First-principles data

zinc-blende gallium phosphide, complex of Cd substituting for Ga and a Ga vacancy, energetically preferred configuration in each charge state by HSE06 hybrid DFT (remark: the pair may not be bound; not checked against measurements) -> P_min (q = -4, EF at VBM), lowest principal value of the elastic dipole tensor Pij (P > 0 for expansion) -1.8 eV, intermediate principal component of the defect elastic dipole in charge state -4, Fermi energy at the valence-band maximum, positive for a defect that expands the host -1.0 eV, largest elastic dipole eigenvalue at charge -4, Fermi energy at the valence-band maximum (positive if the lattice expands) -0.2 eV
diamond cubic silicon, Mg in an interstitial position, q = +1, S = 1/2, approximately Td symmetry by HSE06 hybrid DFT (remark: probably depends on the cell's size; sensitive to the k-mesh) -> total magnesium spin population 0.10 electrons, total silicon spin population 0.90 electrons
gas-phase dissociative ionization e⁻ + AsH(NEtMe)2 → As(NEtMe)2⁺ + H + 2 e⁻ by B2GP-PLYP-D3(BJ)//ωB97X-D3(BJ) (remark: not checked against measurements) -> thermodynamic energy threshold E_thr at 0 K 8.37 eV
MoCl₄ adsorbed on Mo(321) with an Al precoverage of 5.4 nm⁻², 1.11 nm² of surface per periodic cell by rev-vdW-DF2 (remark: this method missed its lab check on clean surfaces; it may split as it lands) -> Ead (negative = bound) -4.63 eV
glassy Ga₂O₃, Ga atom (bonded to 5 O; 3.29 Å from the defect) at an O vacancy (charge 0; the missing O was bonded to 3 Ga; nearest metals Ga at 1.4 Å, Ga at 1.8 Å, Ga at 2.2 Å, Ga at 2.8 Å and Ga at 3.0 Å) by HSE06 on r²SCAN geometries (remark: such values missed their lab check; a learned potential made the glass; the sign means little, as η is near 1) -> nuclear quadrupole coupling constant C_Q of ⁷¹Ga -10.8 MHz
gaseous SiCl3(iPr-amd), name: trichloro(N,N'-diisopropylacetamidinato)silane by ωB97X-D3(BJ) -> narrowest Cl–Si–N angle 92 deg, θ_max(Cl–Si–N) 165 deg, θ(N–Si–N) 69 deg
polar Pca2_1 HfO₂(111) slab between the (0001) faces of two ruthenium electrodes shorted together, 6 cation planes thick, hcp Ru strained to fit the film, abrupt single-domain model, polarization counted from cubic fluorite, with 1/2 O added and 1/2 H added for each outermost cation at its top interface by LDA on r²SCAN+rVV10 geometries (remark: not checked against measurements) -> difference in electron barrier height averaged over both contacts (upward minus downward polarisation) -0.16 eV, energy difference between the two polarisation directions (upward minus downward) -0.31 J/m^2
wurtzite AlN (space group P63mc), Sc on Al's site next to a vacancy of Al, charge 0, spin 3/2, about Cs symmetry, nucleus: N with 3 Al at 1.87 to 1.89 Å, with the most spin, mean of 2 alike by DD-PBE0 on HSE06 geometries -> isotropic hyperfine parameter A_iso of ¹⁴N 10.1 MHz, axial part b of the ¹⁴N hyperfine interaction (A∥ = a_iso + 2b) 11.5 MHz, ¹⁴N NQCC 5.02 MHz, site spin magnetisation (Voronoi-cell integration) 0.758 electrons
isolated Y adatom on clean anatase TiO₂(101) by r²SCAN+rVV10 (remark: this method missed its lab check on metal adatoms; a lower site may have been missed; one such structure, met by chance) -> adsorption energy relative to the gas-phase atom after incorporation into or restructuring of the surface -6.277 eV
amorphous indium zinc oxide with an atomic In:Zn ratio of 2:1, In atom (bonded to 5 O at 2.09 to 2.32 Å), no defects, quench #3 by HSE06 on r²SCAN geometries (remark: such values missed their lab check, which had only other elements; a learned potential made the glass) -> ¹¹⁵In quadrupole coupling C_Q (eQV_zz/h) 456 MHz
α-cristobalite SiO₂(101) with 4.9 NH₂ per 100 Å², etch step (*O)3SiF + HF(g) + HF(g) → (*O)2SiF2 + *OH + HF(g) (HF breaking the Si-O back bond, with a second HF as the proton's relay), computational cell spanning 1.63 nm² in the surface plane by HSE06-D3(BJ)//r²SCAN+rVV10 (remark: not checked against measurements; the surface is metastable, as it has a lower form) -> co-adsorption energy of the two reactant molecules (negative if bound) -1.25 eV, reaction energy from separated reactants to separated products 0.31 eV, energy of the separated products relative to the separated reactants for the best site found -0.37 eV, reaction energy from separated reactants to adsorbed products -0.25 eV
transition state in the aqueous cleavage of the Sn-O bond of Sn(CH3)(OH)2-OSn(OH)2CH3 (a cluster model of a tin-oxo resist) by acid hydrolysis with H3O⁺, 3 further explicit waters, etchant at 1 mol/L, hydrolysis; at this point: Sn-O breaks by ωB97M-V/SMD//B3LYP-D4 -> WBI(Sn–O_leaving) 0.05, partial charge on the central Sn from IAO population analysis 1.84 e, leaving-oxygen IAO charge -0.91 e
oxidation of the Ge–Si bond in Ge(SiH₃)₃-SiH₃ (a cluster model of SiGe) by aqueous H₂O₂ in the presence of HF, nonconcerted oxidation, 3 additional explicit H₂O, 1 M preformed etchant complex by ωB97M-V/SMD//B3LYP-D4 (remark: this method missed its lab check) -> ΔEel(separated reactants → reactant complex) -21.3 kJ mol⁻¹, electronic energy of TS1 (Si–O bond formation and 2 H transfers) relative to the separated reactants 54.3 kJ mol⁻¹, electronic energy of the intermediate relative to separated reactants, bond intact 52.5 kJ mol⁻¹, electronic energy of the second transition state relative to the separated reactants (Ge-O forms, Ge-Si breaks, O-O breaks and 2 H transfers) 69.9 kJ/mol, ΔE_elec of the product complex vs. separated reactants -437.5 kJ mol⁻¹
hydroxylated monoclinic ZrO₂ (001) facet with 7.5 μ-OH groups per nm², surface Zr atom (bonded to 6 O, and to N of the adsorbate; 1.0 Å below the adsorbate-free surface's top heavy atom) beside the adsorbed product of the step O-H* + O-Hf(NEtMe)3* → (O)2Hf(NEtMe)2* + HNEtMe (earlier: Hf(NEtMe)4 binds at O-H and loses NEtMe as HNEtMe), areal coverage of 0.93 per square nanometer by PBEsol ΔSCF on r²SCAN+rVV10 geometries (remark: its lab check passed, but had no case like this; its calibration, in a metal, may not carry over; the product may have lower forms; less sure for a transition metal in a compound) -> BE(Zr 3d5/2) relative to E_vac of the surface prior to adsorption (single-line experimental calibration) 186.16 eV
InAlP2 (P-4m2) with Ge on 3.12% of the P sites (6.8×10²⁰ cm⁻³), ordered alloy, periodic array of neutral dopants, at the undoped r2SCAN lattice, no spin-orbit coupling by TASK on r²SCAN geometries (remark: not checked against measurements) -> shift of the conduction band minimum on doping, referenced to the host atomic cores 0.017 eV, unfolded spectral weight of the conduction band minimum 99 %, atom-projected weight of Ge at the conduction band edge EC 1.0 %, spin splitting at the bottom of the conduction band (E_minority − E_majority) 0.014 eV
HfO₂ in the monoclinic P21/c phase, Y substituting on 3.12% of cation sites and F on 1.56% of anion sites, fully relaxed Hf₃₁YO₆₃F supercell, one special quasi-random structure by r²SCAN+rVV10 (remark: not checked against measurements) -> ε∞ (mean) 4.53